## Ga-site W near the a-HfO2/a-InGa3Zn2O8 interface, site in the amorphous InGa3Zn2O8 film, 0.9 Å off interface 2, CN = 4 (O)
r²SCAN results
remark: one site in one model; one charge is only metastable; the glass itself may hold the carrier; includes a wider rearrangement of the stack
trap energy E_T − E_V for the +2/+1 transition, with respect to the a-InGa3Zn2O8 valence band: 2.62 eV
trap energy E_T − E_V for the +2/0 transition, with respect to the a-InGa3Zn2O8 valence band: 2.52 eV

## O-deficient site (V_O) with added S close to the a-Al2O3/a-InGa3Zn2O8 interface, 0.7 Å into the a-Al2O3 from interface 1
TASK results
remark: one site in one model; the passivant doesn't stay bonded at the defect; the defect moves or rebonds away from this site; includes a wider rearrangement of the stack; an unsure charge correction; its depth differs with its charge; the same calculation in HSE06 missed its lab check
trap energy E_T − E_V for the +6/+2 transition, with respect to the a-InGa3Zn2O8 valence band: 0.66 eV